Formula; Space group; Case; Functional; Remark; Result
ZrSe5; Cmcm, No. 63; -1.6% uniaxial deformation along [001]; optPBE-vdW; -; "strain energy 1.528 meV per atom; tension-positive uniaxial stress -1.090 GPa"
W2CoCu; Pmm2, No. 25; -; r2SCAN+rVV10; -; "density of electronic states g(E) within roughly 0.2 eV on either side of the Fermi level 0.722 states/eV per atom; Fermi-surface average of vF 3.555 10⁵ m/s"
ordered Ga0.75Al0.25P; Cm, No. 8; -; GFN1-xTB (tight binding); -; minimum optical phonon frequency ω_min at the Γ point (imaginary modes negative) 54.62 cm-1
NbFe2In; Fm-3m, No. 225; biaxially strained by +1% in the (110) plane; DFT (r2SCAN); without LO-TO splitting; highest optical phonon frequency at Γ 263 cm-1
ordered In1.5Al0.5NAs; R3m, No. 160; -; MGGAC; -; density of electronic states g(E) within roughly 0.2 eV on either side of the Fermi level 0.086 states/eV per atom
MoPd3; I4/mmm, No. 139; -; SevenNet-0 (machine-learned potential); -; V/N 15.3 Å³/atom
ordered Na3AlAs0.5P1.5; Cm, No. 8; -; PET-OMAD-S+D3(BJ) (machine-learned potential); -; enthalpy of formation -0.51 eV/atom
ordered Cd0.5Hg0.25Zn0.25S0.75Se0.25; Pm, No. 6; -; MACE-MPA-0 (machine-learned potential); -; "polycrystalline transverse sound velocity 1.736 km/s; Debye temperature from elastic wave velocities 196.9 K"
AuAsO4; I-4, No. 82; -; SCAN; -; calculated minimum direct band gap 2.760 eV
In4Al3P6Sb; Cm, No. 8; +1.5% shear, axes [001] and [010]; DFT (r2SCAN); without LO-TO splitting; highest optical phonon frequency at Γ 430 cm-1
ZnAl2O4 spinel; -; -2.25% uniaxial deformation along [110]; rigid-ion Morse (force field); -; minimum optical phonon frequency ω_min at the Γ point (imaginary modes negative) 190.7 cm-1
NaNbN2; R-3m; -; DFT (LDA); -; V/N 11.4 Å³/atom
Nb2MoAlC2; P63mc, No. 186; -; PET-OMAD-S (machine-learned potential); -; minimum optical phonon frequency ω_min at the Γ point (imaginary modes negative) 63.22 cm-1
Na2PbHgCl6; R3; +1.5% uniaxial strain along [1-100], other dimensions held; DFT (r2SCAN); -; static dielectric constant κ 13.0
PtCuAl2; I-4m2, No. 119; -; DFT (r2SCAN); -; V/N 13.7 Å³/atom
B3N2P; C222; -; HSEsol; -; calculated band gap Eg 2.31 eV
Sr3Ti2HfO9; P-3m1, No. 164; -; MACE-MPA-0 (machine-learned potential); -; enthalpy of formation -3.37 eV/atom
AgZnInS3; Cm; -; DFT-PBEsol; -; V/N 22.2 Å³/atom
Nb3AlC; Pm-3m, No. 221; -; DFT (LDA); -; "density of electronic states g(E) within roughly 0.2 eV on either side of the Fermi level 1.283 states/eV per atom; arithmetic mean of the Voigt and Reuss shear moduli 29.17 GPa; VRH-averaged elastic modulus E 83.63 GPa; C11 257.6 GPa; C12 185.6 GPa; C44 25.35 GPa"
IrPt5; P2/m, No. 10; -; PET-OMAD-S (machine-learned potential); -; V/N 14.8 Å³/atom
AgLaCuGa2; I-4m2, No. 119; -; SOGGA11; -; density of electronic states g(E) within roughly 0.2 eV on either side of the Fermi level 0.615 states/eV per atom
Pd5Ni; P4/mmm, No. 123; -; DFT-PBEsol; -; "lattice parameter along the a axis 2.721 angstrom; lattice parameter c 11.29 angstrom; mass density 11.74 g/cm3; ⟨dNN⟩ 2.642 angstrom"
NaCuHgSnSe4; I-4, No. 82; +2.4% biaxial strain parallel to (110), zero out-of-plane strain; r2SCAN+rVV10; -; "strain energy 9.994 meV per atom; average in-plane normal stress (+ tensile, − compressive) 2.347 GPa"
InZr3; I4/mmm; -; HISS; -; "density of electronic states g(E) within roughly 0.2 eV on either side of the Fermi level 0.620 states/eV per atom; Fermi-surface average of vF 4.218 10⁵ m/s"